Computed values

PBEsol on HSE06 geometries run on HfO2/SiO2 on Si(110), Si dangling bond (backed by three Si, a centre of the Pb family) (charge +1; 0.5 Å into the Si from the Si/SiO2 interface at the channel's upper face; nearest its centre are Si at 0.0 Å, O at 2.0 Å and Si at 2.3 Å) in a stack (remark: atoms' shifts narrowly missed their lab check; one small model of the interface) finished: initial-state Si 2p binding-energy shift caused by the defect (one atom 3.3 Å from the defect's centre, the lower in value of 2 sorts there) = 0.83 eV, initial-state Si 2p binding-energy shift caused by the defect (one atom 3.3 Å from the defect's centre, the higher in value of 2 sorts there) = 0.89 eV, initial-state O 1s binding-energy shift caused by the defect (one atom 3.4 Å from the defect's centre) = 0.46 eV, initial-state O 1s binding-energy shift caused by the defect (one atom 3.5 Å from the defect's centre, the lower in value of 2 sorts there) = 0.28 eV, initial-state O 1s binding-energy shift caused by the defect (one atom 3.5 Å from the defect's centre, the higher in value of 2 sorts there) = 0.46 eV, initial-state Si 2p binding-energy shift caused by the defect (one atom 3.8 Å from the defect's centre, the lower in value of 2 sorts there) = 0.11 eV
PBEsol run on Al3Li in Pm-3m, Li on Al's site paired with one Al vacancy (remark: the same calculation in r2SCAN missed its lab check on diffusion in compounds) finished: effective formation energy (stoichiometric crystal at 300 °C) = 1.16 eV
PBE0-D3(BJ)//ωB97X-D3(BJ) run on electron-attachment-induced cleavage of vapor-phase HfFCl into neutral HfF and the atomic chlorine anion (remark: not checked against measurements) finished: thermochemical threshold energy at 0 K = 1.52 eV
ωB97M-V//ωB97X-D3(BJ) run on gaseous AlMe3(OH2), name: aquatrimethylaluminium finished: C 2p share of the orbital emptied by vertical ionization = 77 %, Al 3p share of the orbital emptied by vertical ionization = 8 %, H 1s share of the orbital emptied by vertical ionization = 6 %, C 2s share of the orbital emptied by vertical ionization = 5 %, root-mean-square radius of the orbital emptied by vertical ionization = 1.9 Å
PBEsol on rescaled r2SCAN geometries run on additional C atom in a-WSi2, ensemble average over cells, no zero-point contribution (remark: not checked against measurements; a cell of the glass isn't fully settled; for H in metallic glasses such barriers are mostly above the measured ones; a learned potential made the glass) finished: activation energy of permeation (per atom, from diamond) = 2.41 eV, activation energy of diffusion = 2.08 eV
RPBE//rev-vdW-DF2 run on adsorbate layer of (CH3)3CN on Mo3Si(110) with Si termination, 2.03 nm² of surface per periodic cell (remark: not checked against measurements) finished: mean formation energy per adsorbate (3.4 per nm², against CH4(g), NH3(g) and H2(g)) = 4.29 eV, mean formation energy per adsorbate (3.9 per nm², against CH4(g), NH3(g) and H2(g)) = 4.69 eV
r2SCAN+rVV10 run on α-cristobalite SiO2(101) with 4.9 NH2 per nm², reaction N-H* + AlMe3 → N-AlMe2* + CH4 (first ligand exchange), 1.63 nm² cell (remark: the surface is metastable, as it has a lower form) finished: calculated gap of the thin slab with its surface states (before the step) = 5.43 eV, calculated gap of the thin slab with its surface states (at the transition state) = 4.98 eV, calculated gap of the thin slab with its surface states (after the step, with any gaseous product gone) = 5.31 eV
r2SCAN run on rock salt-type Al0.67Sc0.33N:In (12.5% of cations), stress-free, Al26Sc16In6N48 SQS supercell, one configuration (remark: the same calculation in HSE06 missed its lab check) finished: calculated band gap (counting any defect levels) = 1.94 eV
LAK run on α′-Ag3In in Pm-3m, #221, relaxed using the r2SCAN functional finished: mean Fermi velocity = 13.9 ×10⁵ m/s
RPBE//rev-vdW-DF2 run on reaction IrH(PF3)4* + H* → Ir(PF3)4* + H2* on the Al/Ir-terminated IrAl(110) surface (remark: this method puts whole depositions too far uphill) finished: reaction energy (each species adsorbed separately) = 1.23 eV
HSE06 (partly with r2SCAN force constants) + T-matrix and Boltzmann transport run on diamond (C), Nb(C) defect, defect charge +1, Nb in a relaxed off-site position, scattering by free carriers excluded, 1e20 defects per cm³ (remark: the same calculation in r2SCAN missed its lab check on dopants that give free carriers; from a small supercell, whose images affect the defect strongly) finished: mean phonon-defect scattering rate (4 THz) = 3.7 ns⁻¹, mean phonon-defect scattering rate (6 THz) = 70 ns⁻¹, mean phonon-defect scattering rate (8 THz) = 780 ns⁻¹, mean phonon-defect scattering rate (12 THz) = 100 ns⁻¹, mean phonon-defect scattering rate (16 THz) = 150 ns⁻¹, mean phonon-defect scattering rate (24 THz) = 160 ns⁻¹
ωB97M-V/C-PCM//B3LYP-D4 run on reaction of Si(OH)3(OAl(OH)2(H2O)) with H2O in water to yield Si(OH)4 and Al(OH)3(H2O), undissociated species, c = 1 mol/L, pure H2O as implicit solvent only (remark: checked against only a few measurements) finished: Gibbs energy of reaction at 25 °C = 22.9 kJ/mol